Simulation summary

HSE06 predicts that a neutral missing Sc atom (v_Sc) (next to 6 Cu, 2 Mg and 6 Sc) in MgSc₆Cu₅ (space group Cmmm) (36-site supercell, all Δμ = 0 relative to the elemental phases) (remark: doubtful: it includes the strain energy of another functional's geometry) has an energy of formation of 0.58 eV. HSE06 gives an ordered Cd₀.₈Hg₀.₂S₀.₈Se₀.₂(112̄0) slab (space group R3m) (4.2 Å thick film) an ionization potential (IP) of 6.37 eV. HSE06 predicts that HfCuGa (space group P6̄2m) has a theoretical Eg of 0.00 eV. MACE-MPA-0 (machine-learned potential) predicts that V₃Ni₂ (space group I4/mmm) has a V/N of 12.2 Å³ per atom. HSE06 predicts that Pd₄Cu₃In₂ (space group C2/m) has a density of states within about 0.4 eV of the Fermi energy of 0.274 states/eV per atom. LDA predicts that NbVO₅ (space group P2₁/m) (remark: doubtful: it includes the strain energy of another functional's geometry) has an energy of mixing ΔE_mix (reference states: V₂O₅ and Nb₂O₅, both in space group P21/m) of 36.34 meV atom⁻¹. HISS gives Ca₃ZrPd₄ (space group P4/mmm) a theoretical Eg of 0.00 eV. r²SCAN gives a TaPt₂Si₃(010) slab (space group Pmc2₁) (9.3 Å thick film) a work function of 4.15 eV. HSE06 gives SrPb₂Te₂Se (space group C2/m) a V/N of 33.7 Å³ per atom. SCAN+rVV10 gives an Ag₂TlAsS₄(010) slab (space group I222) (16.9 Å thick film) (remark: doubtful: it includes the strain energy of another functional's geometry) a surface formation energy of 0.29 J/m². LDA predicts that a neutral missing O atom (v_O) (next to 6 Zn) in MgZn₂O₃ (space group P3̄m1) (24-site supercell, all Δμ = 0 relative to the elemental phases) (remark: doubtful: it includes the strain energy of another functional's geometry) has an energy of formation of 4.72 eV. r²SCAN predicts that ordered Cu₇In₀.₅Ga₀.₅ (space group P4/mmm) has a density of states within about 0.4 eV of the Fermi energy of 0.282 states/eV per atom. WC predicts that Mn substituting for Co in ZrRuCoGa (space group F-43m) (25% Mn) has a density of states within about 0.4 eV of the Fermi energy of 0.509 states/eV per atom, a degree of spin polarisation around EF of -43.15 %, a total spin magnetic moment of the cell of 1.84 μ_B and a maximum spin magnetic moment on a single atom of 2.224 μ_B. PBEsol predicts that Si incorporated on the Ga sublattice (Si_Ga) in Ti₄Ru₅Ga (space group P4/mmm) (on 1 of 4 sublattice sites) has a density of states within about 0.4 eV of the Fermi energy of 0.287 states/eV per atom. PBEsol gives the neutral Zn self-interstitial (Znᵢ) in Hf₅ZnSb₃ (space group P6₃/mcm) (periodic cell with 36 atoms) a density of states within about 0.4 eV of the Fermi energy of 0.460 states/eV per atom. M06-SX predicts that B₂PN (space group Amm2) has a theoretical Eg of 1.10 eV.